First-principles data

NiWP2 in P63/mmc, (10-10) surface, 8.6 Å film | r2SCAN+rVV10 | density of states within about 0.2 eV of the Fermi level 0.543 states/eV per atom
YAgSnTe3 in P21/m, monoclinic, (010) surface, 8.5 Å film | r2SCAN | electron affinity 4.16 eV
Mg6Rh2Pd in P-3m1, trigonal | PET-OMAD-S (machine-learned potential) | elastic constant C44 28.49 GPa | Poisson's ratio (Hill average) 0.306 | longitudinal speed of sound in a polycrystal 4.924 km/s | transverse speed of sound in a polycrystal 2.604 km/s | elastic Debye temperature 339.5 K
Pd6CuZn2 in Fmmm, orthorhombic | r2SCAN | density of states within about 0.4 eV of the Fermi level 0.570 states/eV per atom
BaPdP, slab cut parallel to the (11-20) plane, about 8 Å thick (on the ordered crystal's own axes) | PBEsol | lattice constant a 7.203 Å | lattice constant b 9.414 Å | mean distance to the nearest neighbour 2.624 Å | height between the outermost atoms 6.452 Å
Nb2S in C2/m, monoclinic, (100) surface, 20.4 Å film | r2SCAN | mean distance to the nearest neighbour 2.553 Å | distance between the film's outermost nuclei 18.43 Å | shortest distance between two atoms 2.495 Å
Hf2Ni3Cu4 in C2/m, monoclinic, (001) surface, 6.0 Å film | HSE06 (remark: doubtful: it includes the strain energy of another functional's geometry) | surface energy 1.64 J/m²
rhombohedral GaF3, (10-10) surface, 7.2 Å film | PBEsol | ionization potential 9.66 eV
Ba3Au in Cmcm, orthorhombic, (110) surface, 8.4 Å film | r2SCAN+rVV10 | density of states within about 0.2 eV of the Fermi level 1.362 states/eV per atom
scrutinyite (PbO2), Bi_Pb, 1 in 8 | AM05 (remark: doubtful: it includes the strain energy of another functional's geometry) | substitution energy -0.72 eV
BeZn3SeTe3 in Cm, monoclinic, neutral Se_Te (next to 4 Zn), 32-atom cell, from the pure elements | r2SCAN | formation energy -0.64 eV
Y6NiIn2 in P-62m, hexagonal, Ta_Y (14-fold site), 1 in 18 | PBEsol | density of states within about 0.4 eV of the Fermi level 1.235 states/eV per atom
cubic perovskite BaFeO3 | r2SCAN (remark: doubtful) | spin polarisation near the Fermi level 14.42 %
NaLiV2Se3S in C2/m, monoclinic | HSE06 | formation energy -1.05 eV per atom
Ca4Ni in R-3m, rhombohedral, Co_Ni, 1 in 7 | HSE06 | density of states within about 0.4 eV of the Fermi level 0.585 states/eV per atom
SbP in P-1, triclinic, 2D slab, 1 layer | r2SCAN+D3(BJ) | cleavage energy 0.43 J/m²
MgPdAuZn in F-43m, (110) surface, 11.1 Å film | r2SCAN | mean distance to the nearest neighbour 2.672 Å | distance between the film's outermost nuclei 9.189 Å | shortest distance between two atoms 2.604 Å
MgZn2-type HfFe2, Ti_Hf, 1 in 12 | PBEsol (remark: doubtful) | lattice constant a 4.847 Å | lattice constant c 7.904 Å | mean distance from the doped site to its 16 nearest neighbours 2.850 Å | change in volume per atom -0.795 %
Rh4NiIn5 in P4/mmm, tetragonal, Pb_In (site 1 of 3), 1 in 20 | SOGGA11 (remark: doubtful: it includes the strain energy of another functional's geometry) | substitution energy 0.99 eV
Sn2MgO3 in Pmn21 | DD-RSH-CAM | onset of strong absorption (10 per μm) 2.708 eV | reflectance at 589 nm 17.91 % | refractive index at 589 nm 2.467 | extinction coefficient at 589 nm 0.000 | refractive index at 193 nm 1.638 | extinction coefficient at 193 nm 0.946
TiIrO4 in Pmn21, orthorhombic | LDA (remark: doubtful: it includes the strain energy of another functional's geometry) | formation energy -2.34 eV per atom
LaRh6Si4 in P-6m2, hexagonal, As_Si (8-fold site), 1 in 12 | HSE06 | density of states within about 0.4 eV of the Fermi level 0.261 states/eV per atom
LiAgPb2Cl6 in R3, Br substituting for Cl (site 2 of 2), 1 in 18 | r2SCAN | calculated widest gap near the Fermi level 3.630 eV | calculated gap between filled and empty levels 3.630 eV
LaPtGa3 in I4mm | BEEF-vdW | density of states within about 0.2 eV of the Fermi level 0.468 states/eV per atom
LiFeMoO4Cl in P21/m, monoclinic, Ga_Fe, 1 in 4 | HSE06 | calculated gap between filled and empty levels 0.215 eV | net spin moment of the cell 11 μB | largest spin moment on one atom 3.520 μB
Zn3TaNb2F18 in Immm, orthorhombic | r2SCAN | density 3.923 g/cm³ | mean distance to the nearest neighbour 1.978 Å | lattice constant a 5.657 Å | lattice constant b 7.985 Å | lattice constant c 16.96 Å | mean distance from Nb to its 6 nearest neighbours 1.997 Å
HfLi4Hg in C2/m, monoclinic | r2SCAN | formation energy 0.08 eV per atom
MoReS3Se in Cm, monoclinic, 2D slab, 3 layers | r2SCAN+SOC (remark: doubtful) | work function 4.28 eV
RuNiGeSi in P21, monoclinic, (100) surface, 9.3 Å film | PBEsol | surface energy 2.25 J/m²
CuAuO2 in P63/mmc, hexagonal, (10-10) surface, 7.7 Å film | HSE06 | calculated band gap 0.00 eV
Y7CoIrTe2 in Cm, monoclinic | MACE-MPA-0 (machine-learned potential) | formation energy -0.78 eV per atom
Mg4Pd3In in P4/mmm, tetragonal, neutral Mg_In, 32-atom cell | HSE12 | density of states within about 0.4 eV of the Fermi level 0.279 states/eV per atom